First-principles data

r²SCAN molecular dynamics predicts that one impact of a neutral 25 eV Ar atom on fluorinated monoclinic HfO2(-111), with 18.3 F per nm², after adding 6.1 HF per nm² (incident along the normal, on a line that passes 1.12 Å from H 2.2 Å below the top and 0.58 Å from O 2.9 Å below the top, slab at 0 K, depths below the host's highest atom, negative above it) (remark: one trajectory, not a mean) has a projectile nearest-neighbour distance after 1.2 fs of 3.26 angstrom, a projectile nearest-neighbour distance after 7.1 fs of 2.92 angstrom, a projectile nearest-neighbour distance after 13 fs of 2.71 angstrom, a projectile nearest-neighbour distance after 18.9 fs of 2.65 angstrom, a projectile nearest-neighbour distance after 24.9 fs of 2.76 angstrom and a projectile nearest-neighbour distance after 30.8 fs of 2.61 angstrom.

r²SCAN molecular dynamics predicts that one impact of a neutral 25 eV He atom on pristine W(100) (projectile launched perpendicular to the surface, aimed to miss top-layer tungsten by 0.55 Å and tungsten 1.5 Å deep by 1.49 Å, 0 K substrate, depths taken from the highest host atom, negative above it) (remark: one trajectory, not a mean) has a projectile nearest-neighbour distance after 13.1 fs of 1.93 angstrom, a projectile nearest-neighbour distance after 17.1 fs of 2.30 angstrom, a projectile nearest-neighbour distance after 22.9 fs of 2.61 angstrom, a projectile nearest-neighbour distance after 28.7 fs of 2.85 angstrom and a projectile nearest-neighbour distance after 32.5 fs of 3.62 angstrom.

r²SCAN molecular dynamics gives one impact of a neutral 50 eV Ar atom on amorphous SiO$_2$ with 1.4 free OH groups per nm² (incident at 55° from the normal, on a line that passes 1.36 Å from O 3.6 Å below the top and 1.60 Å from O 4.2 Å below the top, slab at 0 K, depths below the host's highest atom, negative above it) (remark: one trajectory, not a mean; a learned potential made the glass) a projectile nearest-neighbour distance after 0.8 fs of 3.34 angstrom, a projectile nearest-neighbour distance after 5 fs of 2.93 angstrom, a projectile nearest-neighbour distance after 9.2 fs of 2.63 angstrom, a projectile nearest-neighbour distance after 13.4 fs of 2.47 angstrom, a projectile nearest-neighbour distance after 17.6 fs of 2.50 angstrom and a projectile nearest-neighbour distance after 21.8 fs of 2.70 angstrom.

r²SCAN molecular dynamics predicts that one impact of a neutral 50 eV Ar atom on Si(111), with one H on each top Si atom, after 7.8 exchanges per nm² of H for F (incident along the normal, aimed at a point 0.1 Å from the highest Si atom, on a line that passes 0.10 Å from F 1.6 Å above the top and 0.10 Å from Si at the top, slab at 0 K, depths below the host's highest atom, negative above it) (remark: one trajectory, not a mean) has a projectile nearest-neighbour distance after 0.8 fs of 3.22 angstrom, a projectile nearest-neighbour distance after 5 fs of 2.57 angstrom, a projectile nearest-neighbour distance after 9.2 fs of 1.94 angstrom, a projectile nearest-neighbour distance after 13.5 fs of 1.41 angstrom, a projectile nearest-neighbour distance after 17.2 fs of 1.27 angstrom and a projectile nearest-neighbour distance after 20.7 fs of 1.41 angstrom.

r²SCAN molecular dynamics predicts that one impact of a neutral 35 eV Ar atom on bare (0001) surface of β-Si$_3$N$_4$ in a reconstructed form (perpendicular impact 0.1 Å from the topmost atom (N), trajectory 0.10 Å from N at the top and 1.47 Å from Si at −0.6 Å relative to the top, substrate T = 0 K, depth referenced to the highest host atom, negative values above it) (remark: one trajectory, not a mean) has a projectile nearest-neighbour distance after 32.8 fs of 1.88 angstrom, a projectile nearest-neighbour distance after 47.2 fs of 2.12 angstrom, a projectile nearest-neighbour distance after 109.6 fs of 2.97 angstrom, a projectile nearest-neighbour distance after 154.6 fs of 2.96 angstrom, a projectile nearest-neighbour distance after 216 fs of 3.15 angstrom and a projectile nearest-neighbour distance after 254.7 fs of 3.82 angstrom.